Formula & Symmetry & System & Theory & Result \\
\hline
GaAl(10-10) & R-3m, No. 166 & 6.7 Å film & PBE & average nearest-neighbor distance 2.840 Å; geometric slab thickness excluding atomic radii 5.768 Å; smallest interatomic separation 2.807 Å \\
Co2NiSi6 & I4/mmm & (100) surface, 7.6 Å film & SevenNet-l3i5 (machine-learned potential) & surface energy σ 1.5 J/m2 \\